Computed values

Q: What does r²SCAN give for Al₃Rh₂ (0001) in P-3m1, #164 (10.2-Å-thick slab)?
A: The work function is 4.56 eV.

Q: What does r²SCAN give for Rh₈Cr (100) in I4/mmm, #139 (8.0-Å-thick slab)?
A: The work function is 4.36 eV.

Task: estimate the r2SCAN+SOC result for IrYSi₃ (100) in I4mm, #107 (6.2-Å-thick slab).
Answer: work function 4.25 eV

Q: What does r²SCAN give for GeSi₆C (11-20) in R3m, #160 (9.2-Å-thick slab)?
A: The work function is 5.05 eV.

Task: estimate the r²SCAN result for the (001) surface of Ru5Pt4 in I4/mmm (5.7 Å film).
Answer: work function 5.09 eV

Task: estimate the r2SCAN+SOC result for Sc₃GeN (100) in P4/mbm, #127 (6.1-Å-thick slab).
Answer: work function 2.77 eV

Task: estimate the BEEF-vdW result for CuPdSrGe₂ (100) in I-4m2, #119 (6.5-Å-thick slab).
Answer: work function 3.90 eV

Q: What does GGA-PBEsol give for Ru₆Ta₅Zr (001) in P2/m, #10 (13.6-Å-thick slab)?
A: The work function is 4.67 eV.

Q: What does vdW-DF give for SnPtSc₂ (110) in P4/mmm, #123 (6.9-Å-thick slab)?
A: The work function is 3.36 eV.

Q: What does r²SCAN give for NbTiHf₂N₄ (100) in I-4m2, #119 (6.6-Å-thick slab)?
A: The work function is 2.29 eV.

Q: What does GGA-PBEsol give for the (110) surface of BaInP in P4/nmm (9.6 Å film)?
A: The work function is 3.62 eV.

Q: What does GGA-PBEsol give for Sn₆AuNi (110) in C2/m, #12 (9.9-Å-thick slab)?
A: The work function is 4.27 eV.

Task: estimate the vdW-DF3-opt2 result for the (110) surface of Mo3Cr in P4/mmm (8.7 Å film).
Answer: work function 4.85 eV

Q: What does r²SCAN give for LaCa₄ (11-20) in R-3m, #166 (5.7-Å-thick slab)?
A: The work function is 2.84 eV.

Q: What does r2SCAN+D3(BJ) give for As_S (site 3 of 4) in a sheet of ordered Sn₀.₇₅Ge₀.₂₅SSe (substitution level 1/12)?
A: The work function is 6.28 eV.

Q: What does mBEEF give for the (10-10) surface of Y3NiIn3Sn2 in P-62m (6.5 Å film) (remark: doubtful)?
A: The work function is 3.78 eV.